Calculated properties

Formula	Symmetry	Theory	Shortest distance from Cd to another atom [Å]
Cd4SeTe3	Pm	PBEsol	2.646